DFT results

Q: What does rev-vdW-DF2 give for N diffusion into the stepped Mo(321) surface (most weakly bound atom of a 10.8 atoms/nm² N adlayer (6 per cell), the rest remaining adsorbed, from its most stable subsurface site within 2.15 Å of the surface to its most stable site at a depth of 2.15–4.3 Å) (remark: not checked against measurements; metastable, as a structure with another adatom moved lies lower; a whole plane shifted sideways, so it may depend on the slab's size)?
A: The overall energy barrier without zero-point correction is 1.86 eV, the shift in activation energy due to zero-point vibrations is -0.03 eV and the prefactor of the rate constant at 300 °C is 7.9e+12 s⁻¹.